First-principles data

compound, space group, functional, remark, ΔH_mix relative to In6P2As3Sb (Pmm2) and Al6P2As3Sb (Pmm2) [meV/atom]
In3Al3P2As3Sb, "Pmm2, No. 25", PBEsol+D3(BJ), doubtful: it includes the strain energy of another functional's geometry, 10.58